First-principles data

Task: estimate the r²SCAN+rVV10 shifted to the HSE06 gap result for C9H11Br2NO5 (P-1, no. 2).
Answer: direct absorption onset at α = 1 μm⁻¹ 4.34 eV, calculated absorption threshold measured from the band-gap energy 0.10 eV, direct absorption onset at α = 10 μm⁻¹ 6.06 eV, α_direct at λ = 589 nm 0.00 per μm and η_max of an ideal 0.5 μm thick solar cell (direct transitions only) 0.0 %

Task: estimate the r2SCAN result for Ti1 V6 W5 (Immm, no. 71).
Answer: ρλ product along the least favorable axis 8.23 ×10⁻¹⁶ Ω m² and spin polarisation of the current 2 %

Q: What does r2SCAN give for Al1 Ga2 Zn9 (P4/mmm, no. 123) (remark: elastically unstable)?
A: The second-order elastic constant C11 is 156 GPa, the second-order elastic constant C12 is 50.4 GPa, the second-order elastic constant C13 is 49.0 GPa, the second-order elastic constant C33 is 153 GPa, the second-order elastic constant C44 is -8.9 GPa and the second-order elastic constant C66 is -2.8 GPa.

Q: What does r2SCAN give for chalcopyrite CdSiAs2 (I-42d)?
A: The ab-plane effective electron mass is 0.091 m_0 and the conduction-band effective mass along c is 0.078 m_0.